First-principles data

bare amorphous InGaZnO4, Xe atom (bonded to Zn of the surface) of reacted XeF2 (split into Xe (on Zn) and 2 × F (on Ga)), coverage 0.86 per nm² / PBEsol ΔSCF on r2SCAN+rVV10 geometries (remark: not checked against measurements; one small patch, and a learned potential made the glass; other products may be lower) / XPS chemical shift of Xe 3d5/2 vs. Xe bonded to 2 F in XeF2(g) -2.97 eV
reaction CH2C(CH)O* + O* → CH2C(C)O* + OH* on the Ru(10-11) surface / harmonic transition-state theory on optB88-vdW//rev-vdW-DF2 (remark: the same calculation in rev-vdW-DF2 missed its lab check on barriers) / log10 of the site-normalized forward rate constant in s⁻¹ at unit coverages, 200 °C -0.4 / log10 of the site-normalized forward rate constant in s⁻¹ at unit coverages, 300 °C 2.0 / log10 of the site-normalized forward rate constant in s⁻¹ at unit coverages, 400 °C 3.6 / base-10 logarithm of the per-site reverse rate constant in s⁻¹ at 300 °C and unit coverages 3.4
In-Ga-Zn oxide (amorphous, 5:1:3 metal atomic ratio), O vacancy holding one H (charge 0; as H on metal; the missing O was bonded to 2 In, 1 Ga and 1 Zn; nearest metals Ga at 2.0 Å, In at 2.1 Å, In at 2.2 Å, Zn at 2.4 Å and In at 3.4 Å) / LAK on r2SCAN geometries (remark: not checked against measurements; a learned potential made the glass; this form is never the stable one in HSE06) / standard deviation σ of the entire In, Ga and H hyperfine pattern in ESR 575.4 mT / standard deviation σ of the entire In, Ga and H hyperfine pattern in ESR after removing the nucleus with the largest contribution 7.3 mT / PR_spin (fraction of cell, ≈170 atoms) 0.035
cristobalite-like GeSe2 (space group I-42d), N substitutional on Se / hybrid DFT (HSE06) (remark: a lower state may be missing; not checked against measurements) / PL FWHM (300 K, electron capture, initial charge 0) 0.41 eV
antiperovskite La3InN, after r2SCAN structural relaxation / r2SCAN + Boltzmann transport with a constant mean free path (remark: this method missed its lab check; without dispersion, so weakly bound layers or chains may lie too far apart) / 1/(e·abs(mean RH)) at 295 K 2.32 ×10²² cm⁻³ / Hall mobility at 295 K divided by the mean free path in nm 1.09 cm²/(V s)
silicon–oxygen bond rupture by OH⁻ together with N(CH3)4⁺ in water for the Si(OSiH3)2(CH3)–OSiH3 cluster representing a low-k organosilicate, associative route in 1 M pre-associated etchant with 3 extra explicit solvent waters / r2SCAN-D4/SMD//B3LYP-D4 (remark: this method missed its lab check) / Gibbs free energy barrier at 25 °C (largest rise from the reactants or any preceding minimum) 55.2 kJ mol⁻¹ / log10 of the pseudo-first-order Eyring rate constant per bond in s⁻¹ at 25 °C and 1 mol/L preassociated etchant 3.1
neutral Si atom interacting with a second neutral Si atom in vacuum, zero of energy at infinitely separated atoms, lowest electronic state obtained / scalar-relativistic PBE0 (remark: not checked against measurements) / interaction potential at an internuclear distance of 1.5 Å 4.651 eV / interaction potential at an internuclear distance of 1.6 Å 1.757 eV / interaction potential at an internuclear distance of 1.8 Å -1.552 eV / interaction potential at an internuclear distance of 2 Å -2.964 eV
bare C54-TiSi2(001), HfCl4 adsorbed on a full inhibitor layer of trimethoxy(propyl)silane (bound by Si(nPr)(OMe)3 → SiC5H13O2* + CH3O*; 1.3 per nm²), less one molecule per cell,, 1.57 nm² cell, gas at 10 Pa / transition-state theory on rev-vdW-DF2//r2SCAN+rVV10 (remark: not checked against measurements; the slab has a lower form; with estimated vibrations) / log10 of the equilibrium site occupancy (fraction of sites) by the intact molecule at 250 °C, neglecting reactions 0.0
wurtzite ZnO (space group P6_3mc), defect pair of a N substitutional on O and an O-site vacancy, Cs-symmetric defect, net charge -1 / HSE06 at r2SCAN's lattice / average distance between the defect N atom and 4 neighboring Zn atoms 1.917 Å
substitutional tin impurity on a host site 4.0 Å below the stepped (321) face of molybdenum / BEEF-vdW on rescaled rev-vdW-DF2 geometries (remark: the same calculation in rev-vdW-DF2 missed its lab check on pure metals) / E_sub (Sn replacing Mo, solid α-Sn and solid Mo references) 0.74 eV
free-standing (011)-oriented film of polar orthorhombic HfO2 (Pmn21, 5 cation layers thick), indices referred to a 3.4 × 5.1 × 3.8 Å cell, 1 F⁻ adsorbed on the positive surface and as many F substituting for O on the negative surface per 43 Å² cell / r2SCAN+rVV10 (remark: not checked against measurements; it may have no barrier to the lower form; only metastable; the k-mesh can miss a band edge) / surface ionization energy at the positive end of the polarization 7.85 eV / ionisation energy at the polarisation's negative face 7.43 eV / electron affinity (EA) on the face with positive polarisation charge 3.99 eV / electron affinity (EA) on the face with negative polarisation charge 3.57 eV / computed bandgap (counting any surface states) 3.86 eV
Al-site S at the commensurate Al3Sc(111)/TiN(111) heterointerface, Ti-terminated on the TiN side, solute coverage 1 atom per 0.87 nm², 1:4 coincidence cell, 0° rotation, TiN strained -3.4% and -3.4% / RPBE (remark: the same calculation in r2SCAN missed its lab check; an idealized interface, with no sites tried inside the TiN; the conductor would break within itself first) / ΔW_sep per solute atom (Rice-Wang), solute on the Al3Sc fracture surface, negative for embrittlement -0.95 eV